First-principles data

When monoclinic V2CuCs2O8 (P2_1) is calculated with r2SCAN+U, the bulk modulus is 22 GPa. We ran DFT-r2SCAN on monoclinic Lu2Si2O7 (P2_1/c) and found that its formation energy is -3.48 eV/atom. When the (001) surface of AgCuReCl6 (P21) (slab: large) is calculated with the study of adsorption in HSE06+D4 (starting from r2SCAN+rVV10's structures), the adsorption energy of H2O by HSE06+D4 is -0.50 eV. We ran DFT-r2SCAN on monoclinic Al5Ga3O12 (C2/m) and found that its shear modulus is 103 GPa and its Young's modulus is 266 GPa. When CdS (P4/nmm) is calculated with DFT-HSE06, the calculated least direct gap is 2.03 eV and the calculated band gap with spin-orbit coupling is 2.02 eV. When CdS (P63mc) is measured, the band gap is 2.4 eV (295 K). When CdS (hexagonal (greenockite)) is measured, the band gap is 2.42 eV (direct). When the neutral nickel vacancy in monoclinic Pd3NiSi4 (Pm) (at the Ni-rich extreme) is calculated with DFT-r2SCAN, the formation energy is 1.88 eV. We ran DFT-r2SCAN on a (111) slab of C16 NiZr2 (treated as non-magnetic) and found that its work function is 3.66 eV. When triclinic NbTaS6 (P-1) is calculated with r2SCAN+rVV10, the density is 5.06 g/cm³, the energy above competing phases is 45 meV/atom and the cohesive energy is 5.12 eV/atom. We ran optB86b-vdW on orthorhombic NbTe2 (Cmc2_1) and found that its net magnetic moment is 0.00 μB/atom. When rhombohedral HgNaAs7O18 (R3m) is calculated with r2SCAN+rVV10, the formation energy is -1.33 eV/atom. When LaHoSiO4Te (Pbcm) is calculated with DFT-r2SCAN, the volume is 15.8 Å³/atom. We ran DFT-PBEsol on orthorhombic Zn4CuLi (Amm2) and found that its formation energy is -0.13 eV/atom. We ran DFT-r2SCAN on rhombohedral HfMgSe3 (R-3) and found that its net magnetic moment is 0.00 μB/atom. We ran DFT-r2SCAN on rhombohedral Ti2ZnN3 (R3m) and found that its formation energy is -1.31 eV/atom. When tetragonal InNi2Zr2Sb (P-4m2) is calculated with DFT (LDA), the volume is 18.1 Å³/atom. We ran DFT-r2SCAN on orthorhombic VAl3O6 (Pna2_1) (remark: the magnetic order is undecided) and found that its net magnetic moment is 0.20 μB/atom. We ran DFT-r2SCAN on monoclinic AlMgLuCaLi2N4 (P2_1/m) and found that its density is 4.87 g/cm³, its energy above competing phases is 54 meV/atom and its cohesive energy is 4.61 eV/atom. We ran r2SCAN with independent particles and HSE06's gap, at long wavelengths on monoclinic ZrAgRbSeS2 (P2_1/m) (gap: HSE06, wavelength: 589, thickness: 500) and found that its long-wave refractive index by independent particles is 2.53 and its long-wave birefringence by independent particles is 0.312. We ran DFT-r2SCAN on a (10-11) slab of ternary skutterudite Rh2Ge3Se3 (R-3) (remark: may be polar) and found that its surface energy is 0.88 J/m2. When Na3Li3Cr2F12 (Ia-3d) is calculated with r2SCAN+U, the density is 3.05 g/cm³ and the energy above competing phases is -9 meV/atom. Experiment gives it a density of 2.99 g/cm³ (garnet, powder, experimental density, not X-ray). We ran DFT-r2SCAN on monoclinic Pt7Ni2Co (P2/m) and found that its density is 18.01 g/cm³, its energy above competing phases is 35 meV/atom, its cohesive energy is 5.47 eV/atom and its states at Fermi level is 0.83 per eV per atom. When the (001) surface of V7FeB8 (Pmm2) is calculated with DFT-r2SCAN, the surface energy is 3.24 J/m2. We ran r2SCANh on Ra3Si2Te2 (P2/c) and found that its volume is 44.4 Å³/atom. We ran DFT-r2SCAN on an interstitial copper atom in orthorhombic Cr3Gd2O12 (Pba2) and found that its binding energy of one added Cu atom is -0.49 eV, its volume that one added Cu atom takes up is -10.8 Å³ and its change of the cell's net moment with one Cu atom added is 1 μB.